DFT results

[MACE-MPA-0 (machine-learned potential)] Hg1 O6 Si2 Zn1 (space group P3m1) (remark: without LO-TO splitting): top zone-centre optical mode = 928 cm^-1
[PBE+U] F7 Mn3 Tl1 (space group Imma): formation energy = -2.75 eV atom⁻¹
[PET-OMAD-S (machine-learned potential)] Sn4Si7C (space group Pm): G_Hill = 34.39 GPa, Hill-averaged Young's modulus = 88.98 GPa, ν (Hill average) = 0.294, H_V (empirical estimate) = 5.193 GPa, aggregate compressional wave velocity V_P = 5.233 km/s, transverse elastic wave velocity in the polycrystal = 2.828 km/s
[DFT-PBEsol] Pt4PdCo7 (space group P-1): total magnetic moment per atom = 1.17 μB per atom
[DFT-r2SCAN] S1 Sb1 Sc1 (space group P4/nmm), +4.5% uniaxial strain along [001], other dimensions held: density of states within about 0.2 eV of the Fermi energy = 0.128 states/eV per atom, E_strain = 17.95 meV atom⁻¹, uniaxial tensile stress (negative in compression) = 5.409 GPa
[DFT-PBEsol] Li2GeTe3 (space group Imm2): V/N = 29.5 A^3/atom
[DFT-HSE06] Nb2Re7 (space group P-3m1), on the lattice of V2Re7: calculated band gap = 0.00 eV
[PET-OMAD-S (machine-learned potential)] C1 N4 Y5 (space group I4/m): formation energy = -1.49 eV atom⁻¹
[DFT-r2SCAN] Hg4 Mg1 S5 (space group P3m1): V/N = 25.5 A^3/atom
[DFT-PBEsol] Nb3 O10 V1 (space group P1), +0.8% biaxial strain in the (001) plane: V/N = 11.6 A^3/atom
[B3PW91] Cu1 Sc1 Se1 Te1 (space group R3m), -3% uniaxial strain along [11-20]: calculated band gap = 0.95 eV
[r2SCAN+rVV10] Fe1 Mn2 Pd9 (space group P-3m1): V/N = 14.5 A^3/atom
[LDA (VWN)] UAuP2 (space group I4/mmm): density of states within about 0.2 eV of the Fermi energy = 1.409 states/eV per atom
[N12] Ti2S3Se (space group Pm) (remark: doubtful: it includes the strain energy of another functional's geometry): formation energy = -1.15 eV atom⁻¹
[DFT-r2SCAN] Ca1 P1 Pt1 (space group Pmc2_1): calculated band gap = 0.00 eV
[HSE12] Sc2ZnAl (space group P4/mmm): calculated band gap = 0.00 eV
[DFT (LDA)] Cd2 Se3 Te1 Zn2 (space group C2): calculated smallest valence-to-conduction band gap at the same k-point = 0.472 eV
[DFT-PBEsol] CaRuC (space group P4/nmm), at 3 GPa: V/N = 17.5 A^3/atom
[DFT-HSE06] Ag3 Cu1 Se6 Si2 (space group P1), at 4 GPa: calculated band gap = 1.32 eV
[MACE-MPA-0 (machine-learned potential)] Na2 O4 Sb1 Y1 (space group P2/m): formation energy = -2.16 eV atom⁻¹
[MACE-MPA-0 (machine-learned potential)] Au1 Cu9 Ni2 (space group P4/mmm): V/N = 12.4 A^3/atom
[DFT-r2SCAN] Ge1 Si2 Sn1 (space group Pmm2), +4.5% biaxial strain in the (001) plane: longest Ge bond length in the first coordination shell = 2.637 Å, lattice strain Δd/d_0 of the (001) planes = -3.594 %
[GLLB-SC] As3 Be2 Ge1 P1 Sn1 (space group P1): directionally averaged hole effective mass (harmonic mean) = 0.206 m_0
[rVV10] Mo1 Nb1 S8 W2 (space group P3m1), +2.4% uniaxial strain along [1-100]: V/N = 19.2 A^3/atom